Simulation summary

crystal  space group  method  width of the hyperbolic region [eV]  mean ε2 over 800–2500 nm (interband only, no Drude term)
La2PdAgZn4  Amm2  r2SCAN meta-GGA  0.00  40